Calculated properties

At the r²SCAN level, the (110) surface plane of Sc₃BiTe₂ (No. 139) (11.7 Å film) shows a near-Fermi-level density of states (DOS, window half-width ≈ 0.2 eV) of 0.655 states/eV per atom.
At the r2SCAN+SOC level, the (100) surface plane of CaIr₂In₇ (No. 139) (9.1 Å film) (remark: doubtful: it includes the strain energy of another functional's geometry) shows a surface energy γ of 0.9 J m⁻².